[DFT-LDA] Ag-Ni compound AgNi in P4/mmm, No. 123: magnetic moment per atom = 0.12 μB/atom
[GGA-PBE] BCFe in P6₃mc, No. 186, -1% biaxial strain in the (11-20) plane: magnetic moment per atom = 0.85 μB/atom
[GGA-PBE] Cu-Co compound CuCo₇ in P4/mmm, No. 123, -1.5% biaxial strain in the (001) plane: magnetic moment per atom = 1.41 μB/atom
[rev-vdW-DF2] Cr₂SeTe in P4mm, No. 99, +0.8% uniaxial strain along [100]: magnetic moment per atom = 0.16 μB/atom
[GGA-PBE] chromium aluminum nitride CrAl₂N₃ in Pmmn, No. 59, on the lattice of TiAl2N3: magnetic moment per atom = 0.49 μB/atom
[PBE+U] cadmium cobalt tantalum oxide CdCoTa₂O₇ in Ima2, No. 46: magnetic moment per atom = 0.00 μB/atom
[revTPSS] bcc Fe, +3% biaxial strain in the (001) plane: magnetic moment per atom = 2.24 μB/atom [measured: unstrained Fe (Im-3m): saturation moment per atom = 2.22 μB (from saturation magnetisation)]
[GGA-PBEsol] cobalt bismuth iron oxide CoBi₂FeO₆ in C2/m, No. 12, on the lattice of TiBi2FeO6 (remark: doubtful): magnetic moment per atom = 0.47 μB/atom
[r²SCAN] cesium nickel cadmium oxide Cs₆NiCdO₂ in P6̄m2, No. 187: magnetic moment per atom = 0.00 μB/atom
[GGA-PBEsol] Co-Pt-Pd compound Co₂PtPd in Pmmm, No. 47, -1.5% biaxial strain in the (001) plane: magnetic moment per atom = 1.09 μB/atom
[r²SCAN] Mn2Ni2Ir2O9 in P-3c1: magnetic moment per atom = 0.67 μB/atom
[r²SCAN] gadolinium palladium phosphide GdPd₂P₂ in I4/mmm, No. 139: magnetic moment per atom = 1.40 μB/atom
[SCAN] IrMn in P4/mmm: magnetic moment per atom = 0.00 μB/atom
[PBE+U] Gd-Cu-Zn compound Gd₆Cu₇Zn₁₆ in I4̄2m, No. 121: magnetic moment per atom = 0.00 μB/atom
[rev-vdW-DF2] molybdenum indium sulfide Mo₄InS₈ in F4̄3m, No. 216: magnetic moment per atom = 0.07 μB/atom
[GGA-PBEsol] lanthanum iron copper oxide La₄FeCuO₈ in Cmmm, No. 65, +1.6% biaxial strain in the (010) plane, other dimensions held: magnetic moment per atom = 0.22 μB/atom